Simulation summary

| formula | symmetry | system | theory | remark | result |
|---|---|---|---|---|---|
| B2AsSb | R3m, no. 160 | (11-20) facet, 7.1 Å film | PBEsol | - | E_surf 1.4 J m-2 |
| TaWS2Se2 | Pm, no. 6 | - | PET-OMat-S (machine-learned potential) | doubtful: it includes the strain energy of another functional's geometry | ΔEf -0.8 eV/atom |